Calculated properties

dissociative (e,2e) reaction of gas-phase PO₂Cl leading to neutral POCl and the O⁺ ion
functional: r²SCAN-D4//ωB97X-D3(BJ)
remark: not checked against measurements
thermochemical threshold energy at 0 K: 18.72 eV

N on O's site in amorphous In-Ga-Zn oxide (In:Ga:Zn = 3:1:1), at an O site originally bonded to In at 2.12 Å, In at 2.24 Å, In at 2.34 Å, In at 2.37 Å
functional: DD-PBE0
remark: a learned potential made the glass; not checked against measurements, and a related check on crystals missed; one site in one model
reaction energy of filling the O vacancy (negative if favourable) (from ½N2, charge 0 when empty and -1 when filled, Fermi level at the conduction band minimum): 0.51 eV
reaction energy of filling the O vacancy (negative if favourable) (from ½N2, charge +2 when empty and -1 when filled, Fermi level at the conduction band minimum): 0.87 eV

N vacancy near the interface of SiO₂ on polar GaN surfaces, 3.9 Å into the GaN from interface 1, the Ga face, (0001), of GaN against SiO2, total charge +2, reaction: H in the N vacancy → the vacancy + H on a nearby anion
functional: r²SCAN + harmonic transition-state theory
remark: one path at one site in one model; only H's modes are counted; no tunnelling; not checked against measurements
kinetic isotope effect on the forward rate, hydrogen over deuterium (at 125 °C): 1.2
kinetic isotope effect on the forward rate, hydrogen over deuterium (at 400 °C): 1.3
kinetic isotope effect on the reverse rate, hydrogen over deuterium (at 125 °C): 4.4
kinetic isotope effect on the reverse rate, hydrogen over deuterium (at 400 °C): 2.6

amorphous InGaZnO_x (In/Ga/Zn molar ratio 3/1/2), In atom (with a share of the trapped electrons; neighbours O at 2.10, 2.12, 2.29 and 2.55 Å; nearest metal In at 2.84 Å; 2.72 Å from the defect) at interstitial H (charge -1; as a hydroxyl; nearest metals Ga at 2.4 Å, In at 2.6 Å, Zn at 2.7 Å, In at 2.7 Å and In at 2.9 Å)
functional: r²SCAN ΔSCF
remark: not checked against measurements; a learned potential made the glass; metals trap two of the electrons, and in HSE06 such forms are almost never as stable as charge +1; includes a lasting rearrangement of the glass; without the cell's charged background, about 0.2 eV higher per unit of positive charge
core-level In 3d binding-energy shift (relative to its element's mean in the defect-free film): -0.08 eV

HBr-induced splitting of WO₂(OH)-OWO₂OH (WO₃ model cluster) at its W–O bond under aqueous conditions, 3 further explicit waters, etchant at 1 mol/L, its parts already together, a path on which the metal first binds the new group
functional: LC-ωPBE-D3(BJ)/SMD//B3LYP-D4
remark: this method missed its lab check; the change with temperature is unreliable; the metal has fewer neighbors than in many solids, so may react far more easily than its film; the metal may hold too few waters; ωB97M-V's barriers on metals are below measured ones; forms with a further bridge, which can be much lower, were left out
log10 of the Eyring rate per bond in s⁻¹ (80 °C, 1 mol/L of preassociated etchant): 5.8

amorphous InGaZnO_x (In/Ga/Zn molar ratio 10/1/1), O atom (bonded to 4 In at 2.09 to 2.26 Å), defect-free, quenched sample 2
functional: LAK on r²SCAN geometries
remark: such values missed their lab check; a learned potential made the glass
quadrupole coupling C_Q of ¹⁷O: 1.05 MHz

gas-phase dissociative ionization e⁻ + Ni(EtCp)2 → Ni(EtCp)⁺ + EtCp + 2 e⁻
functional: B2GP-PLYP-D3(BJ)//ωB97X-D3(BJ)
remark: not checked against measurements; a ground state's spin is unsure
thermochemical threshold energy at 0 K: 10.27 eV

the reaction SiH4* + Br* → SiH3* + HBr* on Mo(110) precovered with 6.2 Br per nm², 1.12 nm² cell
functional: harmonic transition-state theory on r²SCAN+rVV10//rev-vdW-DF2
remark: the same calculation in rev-vdW-DF2 missed its lab check on clean surfaces' barriers; an adsorbed state may be short-lived; the barrier may be too high, as the path starts above the reactants' lowest state; only an estimate, as no saddle converged; further bonds break past the saddle
log10 of the backward rate constant in s⁻¹ (300 °C, per site at unit coverages): 8.3

alpha-gallium(III) nitride, interstitial N (Nᵢ), net spin 2 μB at charge +1 and 1 μB at charge 0
functional: HISS
remark: this method missed its lab check
transition level above valence band (+1/0): 2.39 eV
transition level below conduction band (+1/0): 1.67 eV

monoclinic ordered Hf₀.₅Zr₀.₅O₂ (space group Pc), Ti substitutional on Hf (Ti_Hf), polar orthorhombic phase, Hf and Zr in alternate (001) planes, charge -1, spin 1/2, about C1 symmetry, nucleus: Zr with 7 O at 2.05 to 2.25 Å, 3.42 Å from the atom with the most spin
functional: r²SCAN on HSE06 geometries
remark: hardly checked against measurements for such a metal; the isotropic part lacks core polarization; in a test radical the isotropic part was over 25% off the all-electron value
axial ⁹¹Zr hyperfine coupling b (A∥ = a + 2b): 0.21 MHz

3-cation-layer α-Ga₂O₃(01-12) slab (corundum, R-3c) in vacuum, indexed on a 5.0 × 5.0 × 13.4 Å cell, bare
functional: r²SCAN+rVV10
remark: this method missed its lab check
change from the bulk in the spacing between cation layers 1 and 2 (counted from the face with the higher vacuum level): -4.1 %
change from the bulk in the spacing between cation layers 2 and 3 (counted from the face with the higher vacuum level): -10.3 %

fourth intermediate in the aqueous cleavage of the Si-Ge bond of SiF3-GeH3 (a cluster model of SiGe) by OH⁻, 3 further explicit waters, etchant at 1 mol/L, associative path; at this point: with the bond broken and a new group on the center
functional: ωB97M-V/SMD//B3LYP-D4
intrinsic atomic orbital charge on the central Si: 2.02 e
intrinsic atomic orbital charge on the leaving Ge: -0.35 e

NaCl-type GaN with 8.33% Mg and 8.33% Zr substitution on the cation sublattice, stress-free, one quasi-random Ga40Mg4Zr4N48 cell
functional: LDA
remark: the same calculation in r2SCAN+rVV10 missed its lab check
energy relative to the wurtzite phase: 601.2 meV per formula unit

self-trapped-hole peroxide state (q = +2) in a-In-Ga-Zn-O with In:Ga:Zn = 1:1:2, mean over sites at the top of the valence band
functional: HSE06
remark: a learned potential made the glass; not checked against measurements, and a related check on crystals missed
transition level below conduction band (+2/0): 1.84 eV
transition level above valence band (+2/0): 0.65 eV

4H-SiC (000-1) surface with the remaining sites H-covered, reaction H2(g) + Cl* → H* + HCl(g) (exchange with a surface group; the two bonds swap partners) at a surface C atom, a neighbouring C bears H, 0.98 nm² cell
functional: transition-state theory on RPBE//r²SCAN+rVV10
remark: not checked against measurements
log10 of the rate of crossing the barrier in s⁻¹ (from the gas at 1 Torr, per free site, 1100 °C): -3.9
log10 of the rate of crossing the barrier in s⁻¹ (from the gas at 1 Torr, per free site, 1350 °C): -2.3
log10 of the rate of crossing the barrier in s⁻¹ (from the gas at 1 Torr, per free site, 1600 °C): -1.2

RuCl₃/RuSi(110) (CsCl-type, Ru/Si-terminated)
functional: detailed balance with unit sticking on rev-vdW-DF2
remark: this method missed its lab check on binding energies
log10 of the desorption rate constant in s⁻¹ (200 °C): -26.3
log10 of the desorption rate constant in s⁻¹ (300 °C): -18.4
log10 of the desorption rate constant in s⁻¹ (400 °C): -12.9

InGaZnO₄ in the amorphous state, In atom (with a share of the trapped electrons; neighbours O at 2.18, 2.19, 2.33, 2.35 and 2.49 Å; nearest metal In at 2.94 Å; 5.32 Å from the defect) at interstitial H (charge -1; as a hydroxyl; nearest metals Zn at 2.3 Å, Ga at 2.4 Å, Zn at 2.6 Å, Ga at 2.7 Å and Zn at 2.7 Å)
functional: r2SCAN
remark: not checked against measurements; a learned potential made the glass; the structure isn't a minimum in HSE06; it may ionize in a larger cell; metals trap two of the electrons, and in HSE06 such forms are almost never as stable as charge +1; includes a lasting rearrangement of the glass; without the cell's charged background, about 0.2 eV higher per unit of positive charge; with the core hole its sign may differ
initial-state In 1s binding-energy shift (relative to its element's mean in the defect-free film): 0.15 eV
initial-state In 1s binding-energy shift (relative to the same atom without the defect): -0.23 eV

HfF₄ (100) surface, top Hf atom (originally bonded to 6 F) carrying 1 NH3, 1.52 nm² cell
functional: r²SCAN+rVV10
Bader charge of the Hf atom: 2.90 e
total Bader charge of the ligands: 0.14 e
outward displacement of the Hf atom: 0.04 Å
length of the Hf atom's shortest bond to the surface: 2.06 Å
number of the Hf atom's remaining bonds to the surface: 5

reaction HNO₃(g) + e⁻ → NO₂⁻(g) + OH(g), parent molecule: nitric acid
functional: CCSD(T)//ωB97X-D3(BJ)
remark: not checked against measurements
thermochemical threshold energy at 0 K: -0.23 eV

reaction Nb(SH)₂(g) + e⁻ → Nb(SH)⁻(g) + SH(g)
functional: CCSD(T)//ωB97X-D3(BJ)
remark: not checked against measurements; a ground state's spin is unsure; spin-contaminated
thermochemical threshold energy at 0 K: 2.73 eV

the gas-phase oxidative addition WCp2 + CH4 → WH(CH3)Cp2
functional: ωB97X-D3(BJ)
C-H distance (broken bond, in the product): 2.47 Å
C-H Mayer bond order (broken bond, in the product): 0.00
W-C distance (new bond in the product): 2.24 Å
W-C Mayer bond order (new bond in the product): 0.98
W-H distance (new bond in the product): 1.70 Å
W-H Mayer bond order (new bond in the product): 0.89

α-aluminum oxide (space group R-3c), Nb substitutional on Al (Nb_Al), with the pure elements as reservoirs
functional: r²SCAN with HSE06 band edges
remark: not checked against measurements
formation energy with Fermi level in mid gap: 4.04 eV
most stable charge with Fermi level in mid gap: 1 e

gaseous Zn(vinyl)2, name: divinylzinc
functional: PBE0-D3(BJ)//ωB97X-D3(BJ)
remark: not checked against measurements; the ion is at best metastable
adiabatic electron affinity: -0.28 eV
anion vertical detachment energy: 0.50 eV

Si dangling bond (backed by three O) with added F near the interface of SiO2 on Si(110), 4.3 Å into the amorphous SiO2 from interface 2
functional: r2SCAN
remark: one site in one model; the site was built around H, so may be tight; a lower structure may be missing; not checked against measurements
binding energy (positive if bound) relative to a free F atom (charge 0 before and after): 7.04 eV
binding energy (positive if bound) relative to a free F atom (Fermi level at the VBM of Si): 6.50 eV
binding energy (positive if bound) relative to a free F atom (Fermi level at mid-gap of Si): 6.88 eV
binding energy (positive if bound) relative to a free F atom (Fermi level at the CBM of Si): 7.04 eV

Al self-diffusion along the Σ7 (321)[-111] symmetric tilt grain boundary in fcc Al
functional: RPBE
remark: the same calculation in r2SCAN missed its lab check
migration barrier of the Al vacancy (along [-111]): 0.34 eV
migration barrier of the Al vacancy (along [1-45]): 0.34 eV
migration barrier of the Al self-interstitial (along [-111]): 0.56 eV
migration barrier of the Al self-interstitial (along [1-45]): 0.56 eV

reaction Al(CH₃CH(CH₂)CH₃)F₂* → AlF₂* + CH₃CH(CH₂)CH₃* on Al/Rh-terminated RhAl(110)
functional: rev-vdW-DF2
remark: this method puts whole depositions too far uphill
reaction energy (each species adsorbed separately): 0.07 eV

MoSi2-type Hf2Cu (space group I4/mmm), r2SCAN structure
functional: LAK
product ρλ of resistivity and mean free path (constant mean free path, along a): 16.2 ×10⁻¹⁶ Ω m²
product ρλ of resistivity and mean free path (constant mean free path, along c): 25.6 ×10⁻¹⁶ Ω m²
product ρλ of resistivity and mean free path (constant mean free path, from the conductivity's mean over directions): 18.5 ×10⁻¹⁶ Ω m²

rhombohedral bismuth(III) telluride, Cl interstitial (Clᵢ)
functional: HSE06
remark: a lower state may be missing; this method missed its lab check
highest stable charge: 1 e
lowest stable charge: -1 e

surface reaction CCHCO(ads) → CHC(ads) + CO(ads) on CH₃C-covered Ir(111) (4.8 CH₃C per nm²), 1.03 nm² cell
functional: harmonic transition-state theory on r²SCAN+rVV10//rev-vdW-DF2
remark: the same calculation in rev-vdW-DF2 missed its lab check on clean surfaces' barriers
log10 of the forward rate constant in s⁻¹ (200 °C): 4.6
log10 of the forward rate constant in s⁻¹ (300 °C): 6.2
log10 of the forward rate constant in s⁻¹ (400 °C): 7.4
log10 of the backward rate constant in s⁻¹ (300 °C, per site at unit coverages): 3.0

Ti_5 cluster on 1L-WSe₂, lowest form found, unreacted with the surface
functional: PBEsol
remark: the same calculation in r2SCAN+rVV10 missed its lab check; rests on an intact structure that is metastable against reacting with the surface
binding energy per atom against isolated adatoms (positive if bound): 1.71 eV
energy to detach one atom as an isolated adatom: 2.17 eV
energy per atom relative to the bulk metal: 2.01 eV
binding energy per atom against free atoms (positive if bound): 3.81 eV
energy to split into adsorbed clusters of 3 and 2 atoms: 2.26 eV

H₂/SiO₂ (single molecule on a pristine free-standing hexagonal bilayer)
functional: r²SCAN+rVV10
remark: r2SCAN+rVV10 missed its lab check on the few such cases measured
energy relative to the free gas (at the transition state for passing through): 0.164 eV
adsorption energy (in its physisorption well, negative if bound): -0.045 eV
energy relative to the free gas (in its well within the opening): -0.123 eV
barrier to pass through the sheet from its physisorption well: 0.21 eV
barrier from its well within the opening to the highest point of its way through: 0.287 eV

the first transition state in the aqueous cleavage of the Si-Cl bond of SiCl2(OH)-Cl by HF, 3 further explicit waters, etchant at 1 mol/L, associative path; at this point: Si-F forms and 2 H transfers
functional: ωB97M-V/SMD//B3LYP-D4
Si-Cl Wiberg bond order (bond to the leaving group): 0.84
intrinsic atomic orbital charge on the central Si: 1.41 e
intrinsic atomic orbital charge on the leaving Cl: -0.35 e
Si-F Wiberg bond order (forming bond): 0.18